First-principles data

1. sodium ozonide (NaO3) in No. 44: r²SCAN first-neighbor distance r(O–O) 1.34 Å, first-neighbor distance r(Na–O) 2.40 Å
2. AgZnF4 in P21/c: r²SCAN u_rms(F) along a at 298 K 0.127 Å, F rms displacement from equilibrium along b, ⟨u_b²⟩^(1/2), at 298 K 0.133 Å, r.m.s. amplitude of thermal vibration of F along the c-axis at T = 298 K 0.134 Å
3. Eu2SiO3Cl2 in I4/m: r2SCAN and HSE06 wavenumber ν̃ of the most intense IR line 1007 cm-1, integrated molar absorption coefficient of the strongest IR band 957 km/mol, IR intensity summed over all modes 4082 km/mol, maximum polar-mode LO frequency ωLO 1064 cm-1
4. FePSe in No. 14: r2SCAN+SOC (remark: The undoped crystal's own electrons and holes change the coefficient by 10 μV/K or more up to 10¹⁸ per cm³ at 300 K, up to 10²⁰ at 600 K and up to 10²⁰ at 900 K, and the second set's often at heavier doping and lower temperature too. Those values, of which some even have their sign reversed, hang on the gap, and on giving electrons and holes the same relaxation time. r2SCAN usually makes a gap too narrow. HSE06 gives these bands a gap of 0.94 eV) largest principal value of the undoped σ/τ tensor at 300 K 0.014 ×10¹⁸ per Ω m s, largest principal value of the undoped σ/τ tensor at 600 K 0.55 ×10¹⁸ per Ω m s, largest principal value of the undoped σ/τ tensor at 900 K 2.3 ×10¹⁸ per Ω m s, relaxation-time-normalized conductivity at 300 K (undoped, second-highest principal value) 0.0060 ×10¹⁸ per Ω m s, relaxation-time-normalized conductivity at 600 K (undoped, second-highest principal value) 0.26 ×10¹⁸ per Ω m s, relaxation-time-normalized conductivity at 900 K (undoped, second-highest principal value) 1.3 ×10¹⁸ per Ω m s
5. Sr3YCr2O8 (strontium yttrium chromium oxide) in No. 1: r2SCAN+U and HSE06 (remark: signs depend on the cell's orientation) piezoelectric matrix element e31 (stress-charge form) 0.06 C/m², piezoelectric matrix element e32 (stress-charge form) -0.03 C/m², piezoelectric matrix element e33 (stress-charge form) -0.02 C/m², piezoelectric matrix element e34 (stress-charge form) -0.03 C/m², piezoelectric matrix element e35 (stress-charge form) -0.02 C/m², piezoelectric matrix element e36 (stress-charge form) 0.09 C/m²
6. sodium nitrite (NaNO2) in No. 44: r²SCAN u_rms(O) along a at 298 K 0.181 Å, O rms displacement from equilibrium along b, ⟨u_b²⟩^(1/2), at 298 K 0.124 Å, r.m.s. amplitude of thermal vibration of O along the c-axis at T = 298 K 0.153 Å
7. strontium aluminate (SrAl2O4) in No. 178: r²SCAN (remark: has imaginary modes) maximum imaginary frequency in the phonon spectrum (given as negative) -59 cm-1, highest lattice vibrational frequency 941 cm-1, highest Γ-point LO phonon wavenumber 941 cm-1
8. Li-Sn compound Li7Sn2 in No. 65, holes: r2SCAN+SOC (remark: The undoped crystal's own electrons and holes change the coefficient by 10 μV/K or more up to 10²⁰ per cm³ at 300 K, up to 10²¹ at 600 K and up to 10²¹ at 900 K, and the second set's often at heavier doping and lower temperature too. Those values, of which some even have their sign reversed, hang on the overlap, and on giving electrons and holes the same relaxation time. r2SCAN can close a real gap. HSE06 gives these bands no gap) maximum S²σ/τ at 900 K 0.0038 ×10¹⁰ W/(m K² s)
9. MnRhTeO6 in No. 163, at a temperature of 600 K: r2SCAN+U cubic force at classical thermal amplitudes (% of harmonic) 20, four-phonon scattering as a percentage of all scattering of heat-carrying phonons 5, percentage of lattice thermal conductivity from wave-like tunnelling 9
10. Ba3Rh(CN)3 in P63/m: r2SCAN+SOC (remark: The undoped crystal's own electrons and holes change the coefficient by 10 μV/K or more up to 10¹⁹ per cm³ at 600 K and up to 10²⁰ at 900 K, and the second set's often at heavier doping and lower temperature too. Those values, of which some even have their sign reversed, hang on the gap, and on giving electrons and holes the same relaxation time. r2SCAN usually makes a gap too narrow. HSE06 gives these bands a gap of 0.97 eV) intrinsic carrier conc. (T = 300 K) 1.4e+15 cm⁻³, intrinsic carrier conc. (T = 600 K) 8.3e+17 cm⁻³, intrinsic carrier conc. (T = 900 K) 8.5e+18 cm⁻³
11. C3H4KN7O in P21, electrons: r2SCAN+SOC (remark: The electrons are so heavy that they may hop rather than move in bands, which the calculation assumes) absolute Seebeck coefficient S(T = 300 K) at doping level N = 1e+18 cm⁻³ -688 μV K⁻¹, absolute Seebeck coefficient S(T = 300 K) at doping level N = 1e+19 cm⁻³ -490 μV K⁻¹, absolute Seebeck coefficient S(T = 300 K) at doping level N = 1e+20 cm⁻³ -296 μV K⁻¹, absolute Seebeck coefficient S(T = 300 K) at doping level N = 1e+21 cm⁻³ -127 μV K⁻¹
12. Sr3Sc4O9 in R3, holes: r2SCAN+SOC (remark: The holes are so heavy that they may hop rather than move in bands, which the calculation assumes) absolute Seebeck coefficient S(T = 600 K) at doping level N = 1e+18 cm⁻³ 850 μV K⁻¹, absolute Seebeck coefficient S(T = 600 K) at doping level N = 1e+19 cm⁻³ 652 μV K⁻¹, absolute Seebeck coefficient S(T = 600 K) at doping level N = 1e+20 cm⁻³ 454 μV K⁻¹, absolute Seebeck coefficient S(T = 600 K) at doping level N = 1e+21 cm⁻³ 258 μV K⁻¹
13. tungsten(VI) oxide (WO3) in No. 193, holes: HSE06+SOC absolute Seebeck coefficient S(T = 600 K) at doping level N = 1e+18 cm⁻³ 778 μV K⁻¹, absolute Seebeck coefficient S(T = 600 K) at doping level N = 1e+19 cm⁻³ 580 μV K⁻¹, absolute Seebeck coefficient S(T = 600 K) at doping level N = 1e+20 cm⁻³ 381 μV K⁻¹, absolute Seebeck coefficient S(T = 600 K) at doping level N = 1e+21 cm⁻³ 183 μV K⁻¹
14. GdCrTeO6 in P-31c: r2SCAN+U calculated smallest valence-to-conduction band separation at the same k-point 3.26 eV, calculated Eg^SOC 3.23 eV
15. potassium trisulfide (K2S3) in No. 36: r2SCAN+rVV10 and r2SCAN wavenumber ν̃ of the most intense IR line 446 cm-1, integrated molar absorption coefficient of the strongest IR band 236 km/mol, IR intensity summed over all modes 634 km/mol, maximum polar-mode LO frequency ωLO 468 cm-1
16. MgGaAlSe4 (magnesium gallium aluminum selenide) in No. 82: r2SCAN+rVV10 and r2SCAN frequency of the most intense Raman mode 134 cm-1, area % of the strongest Raman peak 51, scattering efficiency per unit path length and solid angle of the strongest Raman peak 1400 ×10⁻⁹ per cm per sr, Raman efficiency (total) 2700 ×10⁻⁹ per cm per sr, isotropic average of the electronic dielectric tensor 5.47